{"compound": "Rh(C2H4)2Cp adsorbed on Rh(111) precovered with 5.1 O per nm²", "system": "in-plane cell area 1.57 nm²", "method": "rev-vdW-DF2", "minimum bond length from adsorbed-species carbon to surface rhodium [Å]": 2.26, "maximum Rh–C bond distance in the adsorbate [Å]": 2.33, "max. C-C bond length (adsorbate) [Å]": 1.47}